{"formula": "diamond cubic silicon", "sg": "No. 227", "case": "C_i–C_Si pair, lowest-energy structure taken separately for each charge", "xc": "r2SCAN", "remark": "the spin is unsure", "relaxation volume in charge state 0 [Å³]": -6.8, "minimum dE_f/dε over defect orientations for biaxial tensile strain in the (001) plane, charge state 0 [meV/%]": -35, "maximum dE_f/dε over defect orientations for biaxial tensile strain in the (001) plane, charge state 0 [meV/%]": 225, "dE_f/dε for uniaxial stress ∥ [110] (ε > 0 in tension, q = 0, min. over orientations) [meV/%]": -16, "rate of change of the formation energy with uniaxial-stress tensile strain along [110], q = 0, highest value over orientations [meV/%]": 106}
{"formula": "dissociation of adsorbed Hf(NH2)Cl3 into adsorbed Hf(NH)Cl3 and H on the Hf/N-terminated HfN(100) surface", "xc": "harmonic transition-state theory on RPBE//rev-vdW-DF2", "remark": "the program warned about an electronic state", "log10 k_f(200 °C) in s⁻¹": -0.6, "log10 k_f(300 °C) in s⁻¹": 1.8, "log10 k_f(400 °C) in s⁻¹": 3.4, "log10(k_rev/s⁻¹) at 300 °C, per site at unit coverages": -3.2}
{"formula": "H at an interstitial site in low-density amorphous InGaZnO4, ρ = 5.53 g cm⁻³", "case": "site-averaged value", "xc": "DD-PBE0", "remark": "a learned potential made the glass; not checked against measurements; in r2SCAN it would probably ionise first at some sites", "lowest elementary-step migration energy of metal-bound H to another metal, charge -1 [eV]": 0.93}
{"formula": "a-In–Ga–Zn–O with cation ratio In:Ga:Zn = 1:2:1", "case": "H atom (of a hydroxyl; nearest O at 0.999 and 1.59 Å; its O has Ga at 1.85 Å (which has 4 O), In at 2.13 Å (5 O)) at interstitial H (charge -1; as a hydroxyl; nearest metals Ga at 2.5 Å, Ga at 2.6 Å, Ga at 2.6 Å, In at 2.7 Å and Ga at 3.4 Å)", "xc": "r2SCAN", "remark": "such values missed their lab check, which had only other elements; a learned potential made the glass; metals trap two of the electrons, and in HSE06 such forms are almost never as stable as charge +1; includes a lasting rearrangement of the glass", "nuclear quadrupole coupling constant C_Q of ²H [MHz]": 0.190, "η (EFG)": 0.09}
{"formula": "Ti-doped wurtzite Al0.75Sc0.25N with Ti on 12.5% of cation sites and charge-compensating vacancies on 4.17% of cation sites", "case": "relaxed lattice parameters and positions (zero stress), one Al28Sc12Ti6N48 SQS, no configurational averaging", "xc": "HSE06", "remark": "not checked against measurements", "a-axis lattice constant [Å]": 3.301, "unit-cell edge c [Å]": 4.771}
{"formula": "bare W(110) slab", "case": "F atom (bonded to 3 W of the surface; one of 2 alike) of reacted SF6 (split into FS (on W) and 5 × F (on W)), areal coverage of 0.88 per square nanometer", "xc": "RPBE ΔSCF on r2SCAN+rVV10 geometries", "remark": "not checked against measurements; other products may be lower", "F 1s CLS vs. S-bonded F in gas-phase SF6 (WF of the adsorbate-free surface added) [eV]": -5.29}
{"formula": "gas-phase reaction between AlH(CH3)2 and NH2 yielding AlH(CH2)(CH3) and NH3 by abstraction", "xc": "transition-state theory with Eckart tunneling on PW6B95-D3(BJ)//ωB97X-D3(BJ)", "remark": "overstated, as the saddle lies below the reactants", "log10 of the high-pressure-limit rate constant (cm³ molecule⁻¹ s⁻¹) at 100 °C": -9.6, "log10 of the high-pressure-limit rate constant (cm³ molecule⁻¹ s⁻¹) at 200 °C": -10.2, "log10 of the high-pressure-limit rate constant (cm³ molecule⁻¹ s⁻¹) at 300 °C": -10.6, "log10 of the high-pressure-limit rate constant (cm³ molecule⁻¹ s⁻¹) at 400 °C": -10.9}
{"formula": "a-In–Ga–Zn–O with cation ratio In:Ga:Zn = 5:1:3", "case": "O atom (bonded to 2 In and 2 Zn at 1.96 to 2.18 Å), quenched, defect-free, sample ID 1", "xc": "LAK on r2SCAN geometries", "remark": "such values missed their lab check; a learned potential made the glass", "¹⁷O QCC (C_Q) [MHz]": -2.33}
{"formula": "S–Ni pair (neutral atoms, isolated)", "case": "lowest state found, head-on (180° c.m. scattering), c.m. energies", "xc": "scalar-relativistic r2SCAN", "remark": "not checked against measurements", "minimum interatomic separation R_min in a collision at 1 eV [Å]": 1.482, "minimum interatomic separation R_min in a collision at 3 eV [Å]": 1.426, "minimum interatomic separation R_min in a collision at 10 eV [Å]": 1.297, "minimum interatomic separation R_min in a collision at 30 eV [Å]": 1.112, "minimum interatomic separation R_min in a collision at 100 eV [Å]": 0.877, "minimum interatomic separation R_min in a collision at 300 eV [Å]": 0.684}
{"formula": "bare Ta(110) slab", "case": "O atom (bonded to H and C, and to 2 Ta of the surface) of intact adsorbed MeOH, areal coverage of 0.81 per square nanometer", "xc": "RPBE ΔSCF on r2SCAN+rVV10 geometries", "remark": "at best metastable, as a reacted form is lower", "binding energy E_b of the oxygen 1s level with respect to the Fermi energy after calibration to one experimental line [eV]": 533.78}
{"formula": "CoF2 adsorbed on the Co(0001) surface", "xc": "r2SCAN+rVV10//rev-vdW-DF2", "remark": "the same calculation in rev-vdW-DF2 missed its lab check on binding energies", "ΔG_ads (harmonic approximation, 200 °C, 10 Pa) [eV]": -1.40, "ΔG_ads (harmonic approximation, 300 °C, 10 Pa) [eV]": -1.14, "ΔG_ads (harmonic approximation, 400 °C, 10 Pa) [eV]": -0.89}
{"formula": "gas-phase ligand-exchange TS for Si(CH3)4 + AlH3 → SiH(CH3)3 + AlH2(CH3)", "case": "on the singlet surface", "xc": "ωB97X-D3(BJ)", "imaginary-mode wavenumber (magnitude) [1/cm]": 283, "silicon–aluminum interatomic distance for the additional bond joining the reactants [Å]": 2.68, "Si-Al Mayer bond order (extra bond between the reactants)": 0.29, "sum of Hirshfeld charges on the atoms of the first reactant [e]": 0.11}